DFT results

According to rev-vdW-DF2, solid Nb4F20 (molecular crystal, space group C2/m, 1 formula unit per primitive cell) has an average Nb-F bond distance of 1.935 angstrom, a closest intermolecular F···F contact of 2.67 angstrom and a shortest intermolecular d(Nb···F) of 3.45 angstrom.